First-principles data

MnCuAl₅ (Cmc2₁); r²SCAN (remark: the magnetic order is undecided); net magnetization: 0.24 μB per atom
CsDySe₂ (P6₃/mmc); r2SCAN+rVV10 (remark: 4f moments left out); net magnetization: 0.00 μB per atom
Hg₂SnSe₄ (Pc); r2SCAN+rVV10; net magnetization: 0.00 μB per atom
Fe₈H₃ (Pbam); GGA-PBEsol; net magnetization: 0.00 μB per atom
K₂NaScBi₂ (Ibam); r2SCAN+rVV10; net magnetization: 0.00 μB per atom
K₃Cu₃Sb₂ (R3̄m); r²SCAN; net magnetization: 0.00 μB per atom
KNi₂TeO₆ (P2₁); GGA-PBE; net magnetization: 0.00 μB per atom
GdCu3Ga2 (Cmmm); r²SCAN; net magnetization: 0.00 μB per atom
Cs3Na3Se4Cl2 (P-62m); r²SCAN; net magnetization: 0.00 μB per atom
Na2CN2 (Fdd2); r2SCAN+rVV10; net magnetization: 0.00 μB per atom
Ba₂PbTiO₆ (Fm3̄m); GGA-PBE; net magnetization: 0.00 μB per atom
FeRe₂O₈ (P3̄m1); r²SCAN (remark: the magnetic order is undecided); net magnetization: 0.36 μB per atom
Rb₂AuBi (Cmcm); GGA-PBE; net magnetization: 0.00 μB per atom
CaMn3V4O12 (Im-3); r²SCAN; net magnetization: 0.95 μB per atom
antiperovskite Ni₃CdC; r²SCAN; net magnetization: 0.00 μB per atom
Pa₂O₅ (Cmmm); r²SCAN; net magnetization: 0.00 μB per atom